DFT results

Crystal & Symmetry & System & Functional & Remark & E_vac − E_VBM [eV] \\
\hline
Pb2CdSeTe2 & C2/m & (110) surface, 8.3 Å film & LDA & - & 5.02 \\
Mg2Zn3Se5 (100) surface & I-4m2, No. 119 & 6.1 Å thin film & PBEsol & - & 5.57 \\
AlP3 & R-3m & (0001) surface, 9.1 Å film & r²SCAN & - & 5.82 \\
ScInN2 (100) surface & Pmma, No. 51 & 11.3 Å thin film & r²SCAN & - & 3.86 \\
MgAg2GeO4 (100) surface & I-4, No. 82 & 12.5 Å thin film & r²SCAN & - & 6.22 \\
MgSnP & R-3m & (0001) surface, 9.1 Å film & r2SCAN+SOC & - & 3.12 \\
Ba3Zn2P4 (010) surface & C2/m, No. 12 & 8.6 Å thin film & PBEsol & - & 2.85 \\
InGa4Sb5 (100) surface & Imm2, No. 44 & 8.8 Å thin film & HSE06 & - & 4.91 \\
Lu2ZrO5 (001) surface & Cmcm, No. 63 & 10.7 Å thin film & rev-vdW-DF2 & - & 4.75 \\
Pb2SnSSe2 (100) surface & Imm2, No. 44 & 8.4 Å thin film & SCAN & - & 4.57 \\
Ca2VO4 & - & (010) film, about 14 Å thick (on the ordered crystal's own axes), with Mg for the outermost Ca & HSE12s & - & 6.87 \\
MgPb3S4 & R-3m & (11-20) surface, 4.0 Å film & r²SCAN & - & 5.31 \\
InAl4N2P3 (11-20) surface & R3m, No. 160 & 7.3 Å thin film & HSE06 & - & 5.82 \\
Rb2PdF6 (111) surface & Fm-3m, No. 225 & 14.8 Å thin film & r²SCAN & - & 7.40 \\
Zr2Pt2GaBi & I-42d & (110) surface, 11.2 Å film & HSE06 & - & 4.00 \\
cubic ZnO2 (001) surface & - & 4.9 Å thin film & r²SCAN & - & 5.59 \\
Ca2AgAuAs2 & - & (11-20) surface slab, thickness ≈ 9 Å, Li substituted for the outermost Ag & HSE06 & - & 4.03 \\
ScZrTaO6 (100) surface & P4_2nm, No. 102 & 7.2 Å thin film & TM & - & 7.53 \\
Ca5ZnO6 (010) surface & C2/m, No. 12 & 14.9 Å thin film & r2SCAN+D3(BJ) & - & 3.45 \\
In2AlAs3 (110) surface & C222_1, No. 20 & 16.9 Å thin film & HISS & - & 5.19 \\
Sr3As2 (0001) surface & P-3m1, No. 164 & 13.5 Å thin film & r²SCAN & - & 2.89 \\
Ba2MgO3 & C2/c & (001) surface, 12.5 Å film & HSE06 & - & 4.94 \\
ZrSnS4 & C2/c, No. 15 & free-standing 2D crystal, 1-layer-thick film & HSE06+D3 & - & 7.40 \\
CsGaBr4 (100) surface & Pnma, No. 62 & 12.2 Å thin film & AM05 & - & 6.56 \\
MgCd4S3Se2 (11-20) surface & R3m, No. 160 & 4.2 Å thin film & r2SCAN+D3(BJ) & - & 6.20 \\
Rb3OI (11-20) surface & P6_3/mmc, No. 194 & 7.7 Å thin film & HSE06 & - & 2.92 \\
YBr3 & - & neutral Br-on-Y antisite in a sheet, 32-site supercell & MS1 & - & 6.93 \\
ZrNCl & - & free-standing 2D crystal & optB88-vdW & - & 6.58 \\
MgTi3O6 (11-20) surface & R-3, No. 148 & 5.2 Å thin film & LDA & - & 4.46 \\
InGaS2 (010) surface & P2_1/m, No. 11 & 9.2 Å thin film & PBEsol & - & 4.90 \\
HBiSe2O6 & Cmc2_1, No. 36 & free-standing 2D crystal, 1-layer-thick film & HSE12 & doubtful & 7.68 \\
V2Ti2O7 (010) surface & C2/m, No. 12 & 4.3 Å thin film & r2SCAN+D3(BJ)-ATM & - & 4.43 \\